{"formula": "a shorted capacitor of polar (Pca21) ZrO2 (001) between W(110) electrodes", "case": "8 cation planes thick, bcc W strained to fit the film, abrupt single-domain model, polarization counted from cubic fluorite, with 1/2 O added and 1/2 H added for each outermost cation at its top interface, polarized away from the top interface", "xc": "PBEsol on r2SCAN+rVV10 geometries", "remark": "not checked against measurements", "out-of-plane electric field in the film (negative if it opposes the polarization) [MV/cm]": 2.5}